crystal & theory & remark & result \\
\hline
F on O's site in amorphous InGaZnO4 (cooled at 3 K/ps) & HISS & a learned potential made the glass; not checked against measurements & standard deviation over sites of the reaction energy for filling the O vacancy from ½F$_2$ (charge 0 when empty, +1 when filled, Fermi level at the CBM) 0.44 eV; standard deviation over sites of the reaction energy for filling the O vacancy from ½F$_2$ (charge +2 when empty, +1 when filled, Fermi level at the CBM) 0.78 eV \\
Cl_O in amorphous In-Ga oxide (In:Ga = 1:1) & HSE & a learned potential made the glass; not checked against measurements; the sites that gave a value needn't be typical & standard deviation over sites of the reaction energy for filling the O vacancy from ½Cl$_2$ (charge 0 when empty, +1 when filled, Fermi level at the CBM) 0.54 eV \\